Hf₅VRu₄ [P4/mmm]
functional: DFT (PBEsol)
remark: not the ground state; doubtful
electronic density of states near the Fermi level (within about 0.2 eV): 0.609 states/eV per atom

CuAlSeTe [I2₁2₁2₁], point defect v(Cu)⁰, 32 atoms per supercell, pure elements as reference
functional: r²SCAN+SOC
remark: doubtful: it includes the strain energy of another functional's geometry
formation energy E_f: 0.3 eV

Mn₄RuCo₃ [Pmmm], point defect Zn(Co) (site 1 of 2), sublattice concentration 1/12
functional: r2SCAN meta-GGA
substitutional energy: 0.0 eV

(0001)-oriented Au₂Sb surface [P6₃/mmc], 8.6-Å-thick slab
functional: rVV10
electronic density of states near the Fermi level (within about 0.2 eV): 0.388 states/eV per atom

La₃NiAl₅ [P31m], point defect v(Al)⁰ (6-fold site), 27 atoms per supercell
functional: r²SCAN+rVV10
electronic density of states near the Fermi level (within about 0.4 eV): 0.614 states/eV per atom

M'-LuTaO₄ [P2/c], vanadium on the Ta site, sublattice concentration 1/4
functional: MS2
remark: doubtful: it includes the strain energy of another functional's geometry
substitutional energy: 2.2 eV

InGa₅P₃As₃ [Pmm2], point defect v(Ga)⁰ (next to 3 As and 1 P), 24 atoms per supercell, pure elements as reference
functional: MACE-MPA-0+D3(BJ) (machine-learned potential)
formation energy E_f: 2.8 eV

In₂Ga₁₃Al₉N₁₅P₉ [P31m], close dopant pair
functional: DFT (PBEsol)
remark: doubtful: the cells may differ in a second way, such as a distortion that only some of them made, so their differences needn't come from the stated change
pair binding energy (negative = bound): -0.123 eV

TaNi3 [R-3m], (0001) surface, 6.4 Å film
functional: r2SCAN meta-GGA
surface formation energy: 2.4 J m-2

(010)-oriented CaAs₂ surface [P2₁/m], 9.4-Å-thick slab
functional: SevenNet-0 (machine-learned potential)
surface formation energy: 0.4 J m-2

Ti₂RuNiSb₂ [I4̄2d]
functional: BLYP
calculated energy band gap: 0.4 eV

BaMgSe2O8 [R-3]
functional: MACE-MPA-0 (machine-learned potential)
V/N: 15 A^3/atom